Q: What does GGA-PBEsol give for a neutral vacant Al site (site 2 of 5) in trigonal Al₅As₃GaP₃ [#156] (48-atom supercell) (remark: doubtful: the moment doesn't fit the electron count, so bands are partly filled on this k-mesh)?
A: The total spin moment ms of the cell is 1.165 Bohr magnetons and the largest local spin magnetic moment μ_spin is 0.161 Bohr magnetons.

Task: estimate the GGA-PBE result for Ga incorporated on the Si sublattice in rhombohedral C₂HfSi [#160] (1 in every 7, with +2.25% equibiaxial strain parallel to (0001) in the ordered crystal's frame) (remark: doubtful).
Answer: total spin moment ms of the cell 0.243 Bohr magnetons and largest local spin magnetic moment μ_spin 0.010 Bohr magnetons